According to harmonic transition-state theory on optB88-vdW//rev-vdW-DF2, COOH(ads) → COH(ads) + O(ads) on the Mo(321) surface (remark: the same calculation in rev-vdW-DF2 missed its lab check on barriers) has a 200 °C forward rate constant, log10(k/s⁻¹) of 6.8, a 300 °C forward rate constant, log10(k/s⁻¹) of 7.8, a 400 °C forward rate constant, log10(k/s⁻¹) of 8.5 and a log10 of the reverse rate constant in s⁻¹ at 300 °C, per site at unit coverages of -3.1.